First-principles data

[r2SCAN meta-GGA] BAs [F-43m], in uniaxial strain normal to (110), lateral lattice held: small-strain longitudinal modulus = 333 GPa